First-principles data

With r2SCAN+U+rVV10, we obtain for Hg3MoF6 in C2/m a magnetic moment per atom of 0.1 μ_B/atom.